Within transition-state theory on r²SCAN+rVV10, the reaction Si-O + H2S → Si-SH + H-O of one molecule with one Si-O bond in porous organosilicate glass (SiCOH) with two methyl groups to three Si (modelled as Si27C18O45H54) (at one 1.62 Å bond picked as typical, with the attacked Si bonded to 3 O and 1 C, and the leaving O to 2 Si at an angle of 141° to the bond) (remark: not checked against measurements; the glass is a bond-switching model; rough, as the saddle's unstable mode wasn't resolved; no tunnelling or back reaction) is found to have a log10 of the prefactor in s⁻¹ (including the zero-point term, 900 °C) of 9.8.

Mo diffusing by the vacancy mechanism in V₂AlC (P6₃/mmc, #194) (replacing aluminum, with an aluminum-site vacancy as its partner) was studied in r2SCAN (remark: not checked against measurements), where its solute-vacancy binding energy (positive if they attract) equals -0.02 eV.

The reaction H2(g) + Cl* → H* + HCl(g) (exchange with a surface group; the molecule's H atom bonds to the surface group's Cl atom, and the rest of the molecule stays on the surface) at a surface In atom on otherwise bare InSb(110) (H on an adjacent Sb, 1.80 nm² surface cell) was studied in transition-state theory on HSE06-D3(BJ)//r²SCAN+rVV10 (remark: not checked against measurements; the products lie above the transition state), where its log10 of the rate of crossing the barrier in s⁻¹ (from the gas at 1 Torr, per free site, 300 °C) equals -3.8, its log10 of the rate of crossing the barrier in s⁻¹ (from the gas at 1 Torr, per free site, 400 °C) equals -2.6 and its log10 of the rate of crossing the barrier in s⁻¹ (from the gas at 1 Torr, per free site, 500 °C) equals -1.8.

Within LDA, NbOI₂-structured monolayer NbOCl₂ (biaxial strain ε = -2%, zero polar displacement, lattice fixed to that of the polar phase) (remark: not checked against measurements; it has no polar well) is found to have an energy relative to the polar form of 0.0 meV per 8-atom cell.